Simulation summary

[Fe(C6H4O2)(OH)(H2O)2]⁻ dissolved in water, trigonal bipyramidal, quintet, ligand bound by 2 phenolic O; ligand, in any protonation state: catecholate by B3LYP-D4/C-PCM with 12 explicit outer waters => mean bond length from Fe to the ligand's phenolic O 2.111 Å, mean bond length from Fe to hydroxide 1.990 Å, mean bond length from Fe to water 2.169 Å, number of hydrogen bonds donated to the outer waters 5, number of hydrogen bonds accepted from the outer waters 7